{"formula": "orthorhombic SrCaGe (strontium calcium germanide)", "sg": "Pnma", "case": "temperature: 900", "xc": "a constant relaxation time in r2SCAN with spin-orbit coupling", "Seebeck coefficient α (no doping, 900 K) [μV K⁻¹]": -310}